Task: estimate the DFT (PBEsol) result for TaPt2Cu (Pmmm).
Answer: bulk modulus B 255 GPa

Q: What does PET-OMAD-S (machine-learned potential) give for Ga4AlN2As3 (R3m)?
A: The bulk modulus B is 91 GPa.

Q: What does DFT (PBEsol) give for TaNi2B4 (Immm)?
A: The bulk modulus B is 290 GPa.

Task: estimate the MACE-MPA-0 (machine-learned potential) result for GeAl2O4 (Ama2).
Answer: bulk modulus B 64 GPa